DFT results

At the HSE06 on r²SCAN geometries level, an O atom (bonded to 1 In, 1 Ga and 1 Zn; 3.04 Å from the defect) at interstitial H (charge -1; as a hydroxyl; nearest metals Zn at 2.5 Å, In at 2.5 Å, In at 2.7 Å, Zn at 2.7 Å and Zn at 2.8 Å) in amorphous InGaZnO4 generated with a cooling rate of 270 K/ps (remark: such values missed their lab check; a learned potential made the glass; the structure isn't a minimum in HSE06; it may ionize in a larger cell; metals trap two of the electrons, and in HSE06 such forms are almost never as stable as charge +1; includes a lasting rearrangement of the glass) shows a nuclear quadrupole coupling constant C_Q of ¹⁷O of 5.12 MHz.